| crystal | case | functional | remark | stable charge with the Fermi level at the VBM of orthorhombic Hf0.5Zr0.5O2 [e] | stable charge with the Fermi level at the CBM of orthorhombic Hf0.5Zr0.5O2 [e] |
|---|---|---|---|---|---|
| single oxygen vacancy near the interface between (100)-oriented orthorhombic Hf0.5Zr0.5O2 and the amorphous SiO2 beneath it | 0.7 Å from interface 1 on the o-Hf0.5Zr0.5O2 side, site with 1 Hf and 1 Zr neighbours | TASK | one site in one model; shallow levels aren't counted | 2 | 0.00 |